Calculations on RuCuAl [#107] with PET-OMat-S (machine-learned potential) yield a formation energy of -0.18 eV per atom. Calculations on RbBa2TaO5 [#71] (under biaxial strain of -0.8% in the (010) plane) with r2SCAN yield a longest distance from Ba to its first shell of neighbours of 2.742 Å and a strain normal to the (010) plane of 0.632 %. Calculations on ScInY2N4 [#8] with PBEsol yield a lowest optical phonon at the zone centre (negative if imaginary) of 106.8 cm⁻¹. Calculations on ZrTiPdPtSi2 [#24] with MS1 yield a formation energy of -0.86 eV per atom. With LDA, we obtain for HfZr2N [#5] a density of states within about 0.2 eV of the Fermi level of 0.619 states/eV per atom. Calculations on MoFe3Si2 [#123] (+1.6% uniaxial strain parallel to [001]) with HSE06 yield a volume of 10.9 Å³ per atom. Calculations on PbSi3Ge4 [#160] with PBEsol yield a density of states within about 0.2 eV of the Fermi level of 0.159 states/eV per atom, a shear modulus (Hill average) of 32.31 GPa, a Young's modulus (Hill average) of 82.92 GPa, an elastic constant C11 of 110.3 GPa, an elastic constant C12 of 42.52 GPa and an elastic constant C13 of 37.58 GPa. With MACE-MPA-0 (machine-learned potential), we obtain for LaZnGe2Si [#107] a volume of 20.7 Å³ per atom. Calculations on CsRbSr2P2 [#99] with LDA yield a volume of 35.2 Å³ per atom. With AM05, we obtain for Sc4PdAg3 [#123] a density of states within about 0.2 eV of the Fermi level of 0.840 states/eV per atom. Calculations on LaMgNi2Ga2 [#164] with HSE06 yield an elastic constant C33 of 138.3 GPa, an elastic constant C44 of 35.67 GPa, a Poisson's ratio (Hill average) of 0.306, a longitudinal speed of sound in a polycrystal of 4.595 km/s, a transverse speed of sound in a polycrystal of 2.429 km/s and an elastic Debye temperature of 307.6 K. With r2SCAN, we obtain for MgAgInSe3 [Cm] a formation energy of -0.83 eV per atom. Calculations on Hf2Sn [#139] (at the lattice parameters of Ti2Sn) with r2SCAN yield a density of states within about 0.2 eV of the Fermi level of 0.397 states/eV per atom, a mean Fermi velocity of 3.750 10⁵ m/s, a Drude plasma energy (mean over directions) of 3.057 eV, a Drude plasma energy (in the basal plane) of 2.723 eV, a Drude plasma energy (along c) of 3.635 eV and a resistivity times mean free path, ρλ (mean over directions) of 26.60 10⁻¹⁶ Ω m². With HSE06, we obtain for WNi3Zn2 [#123] a theoretical band gap of 0.00 eV. Calculations on MgCdSSe [P63mc] with r2SCAN yield a hole mass (harmonic mean over directions) of 0.432 m_e. Calculations on TaNb2W2Mo [#65] with PBEsol yield a phonon-limited resistivity at 300 K of 5.6 μΩ cm. Calculations on AlBiO3 [#12] (+2% biaxial strain in (001), no Poisson relaxation) with SevenNet-0 (machine-learned potential) (remark: without LO-TO splitting) yield a highest zone-center phonon of 592 cm⁻¹. Calculations on YAlSi [P-6m2] with LDA (VWN) yield a density of states within about 0.2 eV of the Fermi level of 0.176 states/eV per atom and a mean Fermi velocity of 4.142 10⁵ m/s. With r2SCAN, we obtain for RbRhTe2 [R-3m] a density of 6.234 g/cm³, a mean distance to the nearest neighbour of 2.935 Å, a lattice constant a of 4.131 Å, a lattice constant c of 23.98 Å and a mean distance from the Te site to its 3 nearest neighbours of 2.709 Å. Calculations on ScZn2Ge [P4/mmm] with r2SCAN yield a resistivity times mean free path, ρλ (in the basal plane) of 12.40 10⁻¹⁶ Ω m² and a resistivity times mean free path, ρλ (along c) of 14.37 10⁻¹⁶ Ω m². With HSE06+D3(BJ), we obtain for MoWSe4 [#187] a volume of 18.9 Å³ per atom. Calculations on Ca2MgSe3 [#71] with GW (G₀W₀@r²SCAN) yield a theoretical smallest direct gap of 4.204 eV. With PBEsol, we obtain for In3Al5P6As2 [#160] an elastic constant C13 of 41.53 GPa, an elastic constant C33 of 144.8 GPa, an elastic constant C44 of 33.01 GPa, a Poisson's ratio (Hill average) of 0.283, a Vickers hardness (empirical estimate) of 5.729 GPa and a longitudinal speed of sound in a polycrystal of 5.816 km/s. Calculations on Al2CTe [#122] with r2SCAN yield a hole mass (harmonic mean over directions) of 0.412 m_e.